[r2SCAN] GaAu2Sb(110) surface (I-42d, No. 122), 6.4 Å film: electronic density of states near the Fermi level (within about 0.2 eV) = 0.343 states/eV per atom
[N12] CoHoGe2(001) surface (Cmcm, No. 63), 4.1 Å film: electronic density of states near the Fermi level (within about 0.2 eV) = 1.481 states/eV per atom, spin polarization near the Fermi level = -47.31 %, maximum local spin moment = 3.291 μB
[r2SCAN] AuY5Se4 (I4/m, No. 87): electronic density of states near the Fermi level (within about 0.2 eV) = 0.309 states/eV per atom
[r2SCAN] Ru2Mo (P63/mmc, No. 194): electronic density of states near the Fermi level (within about 0.2 eV) = 0.910 states/eV per atom
[HSEsol] Ga4Co3Mn(110) surface (P4/mmm, No. 123), 5.9 Å film: electronic density of states near the Fermi level (within about 0.2 eV) = 0.282 states/eV per atom, maximum local spin moment = 4.093 μB
[HSE06] Zr4N (Cmce), (110) surface, 11.1 Å film: electronic density of states near the Fermi level (within about 0.2 eV) = 0.605 states/eV per atom
[PBEsol] CrB-type AlHf(110) surface (Cmcm, No. 63), 12.3 Å film: electronic density of states near the Fermi level (within about 0.2 eV) = 0.924 states/eV per atom
[PBEsol] Mo5V4 (I4/mmm, No. 139): electronic density of states near the Fermi level (within about 0.2 eV) = 0.637 states/eV per atom
[r2SCAN] Mo5V6Ti, (010)-oriented film, about 13 Å thick ({110} on the underlying cubic axes), with W for the outermost V: electronic density of states near the Fermi level (within about 0.2 eV) = 0.868 states/eV per atom
[vdW-DF3-opt1] Hf2Ta3, (001) film, about 9 Å thick ({433} on the underlying cubic axes): electronic density of states near the Fermi level (within about 0.2 eV) = 1.190 states/eV per atom
[r2SCAN+SOC] Sn2AuCu2Ag(010) surface (Cmcm, No. 63), 12.6 Å film: electronic density of states near the Fermi level (within about 0.2 eV) = 0.301 states/eV per atom
[HSE06] Fe5As (Cmmm, No. 65): electronic density of states near the Fermi level (within about 0.2 eV) = 0.353 states/eV per atom, spin polarization near the Fermi level = -37.42 %, maximum local spin moment = 2.963 μB
[r2SCAN+SOC] Ti2TaMo2 (R-3m): electronic density of states near the Fermi level (within about 0.2 eV) = 1.106 states/eV per atom
[HSE06] MoAs2 (C2/m), (010) surface, 9.8 Å film: electronic density of states near the Fermi level (within about 0.2 eV) = 0.357 states/eV per atom
[HSE06] CoPd2 (C2/m): electronic density of states near the Fermi level (within about 0.2 eV) = 0.293 states/eV per atom, spin polarization near the Fermi level = -32.44 %, maximum local spin moment = 2.434 μB
[SG4] iron disilicide(101) surface (P4/mmm, No. 123), 7.1 Å film: electronic density of states near the Fermi level (within about 0.2 eV) = 0.497 states/eV per atom
[PBEsol] Ga5N2P2Sb (R3m, No. 160) (remark: doubtful): electronic density of states near the Fermi level (within about 0.2 eV) = 0.207 states/eV per atom
[HSE06] AlCu2Pt(010) surface (C2/m, No. 12), 4.2 Å film: electronic density of states near the Fermi level (within about 0.2 eV) = 0.504 states/eV per atom
[r2SCAN] Hf2TlC (P63/mmc), (10-10) surface, 14.3 Å film: electronic density of states near the Fermi level (within about 0.2 eV) = 0.439 states/eV per atom
[vdW-DF] Sc3Ga (P63/mmc), (10-10) surface, 10.7 Å film: electronic density of states near the Fermi level (within about 0.2 eV) = 1.585 states/eV per atom
[r2SCAN] Hf2RuRh (Fm-3m), (110) surface, 6.8 Å film (remark: doubtful): electronic density of states near the Fermi level (within about 0.2 eV) = 0.592 states/eV per atom
[HISS+SOC] Mo2VNb(110) surface (Fm-3m, No. 225), 8.8 Å film: electronic density of states near the Fermi level (within about 0.2 eV) = 0.634 states/eV per atom
[HSE06] Ta6VFe (I4/mmm): electronic density of states near the Fermi level (within about 0.2 eV) = 0.733 states/eV per atom
[r2SCAN+rVV10] Ca2Ir2Al3 (C2/m), (100) surface, 9.4 Å film: electronic density of states near the Fermi level (within about 0.2 eV) = 0.560 states/eV per atom